Computed values

O2 adsorbed on Ru(10-15) precovered with 1.2 chd per nm², 1.69 nm² cell, chd: 1,3-cyclohexadiene | rev-vdW-DF2 (remark: this method missed its lab check on clean surfaces; an adsorbed state may be short-lived; it may split as it lands; the clean surface's cell may differ in width) | change in adsorption energy from the clean surface (positive if weaker) 0.10 eV